InSc2Y3N6 [C2/m, monoclinic], (100)-oriented surface, film thickness 15.0 Å by PET-OMat-S (machine-learned potential) → surface energy 2.27 J/m2
Pd3Co3Fe2 [P3m1, trigonal], (11-20)-oriented surface, film thickness 4.0 Å by DFT-PBEsol → surface energy 2.26 J/m2
Pt4BaSi4 [I4/m, tetragonal], (100)-oriented surface, film thickness 16.9 Å by DFT-PBEsol → surface energy 1.37 J/m2
CuNbTe2 [P2_1/m, monoclinic], (001)-oriented surface, film thickness 6.9 Å by MS-B86bl (remark: doubtful: it includes the strain energy of another functional's geometry) → surface energy 0.44 J/m2
TiBaO3 [C2/c, monoclinic], (001)-oriented surface, film thickness 8.9 Å by HISS (remark: doubtful: it includes the strain energy of another functional's geometry) → surface energy 0.74 J/m2
In4PAs3 [Pmn2_1, orthorhombic], (010)-oriented surface, film thickness 17.1 Å by DFT-PBEsol → surface energy 0.54 J/m2
BiSn2Zn [R3m, rhombohedral], (11-20)-oriented surface, film thickness 6.5 Å by DFT-r2SCAN → surface energy 0.35 J/m2
AuCu3-type Al3U, (111)-oriented surface, film thickness 9.7 Å by DFT-PBEsol (remark: not the ground state; doubtful) → surface energy 1.68 J/m2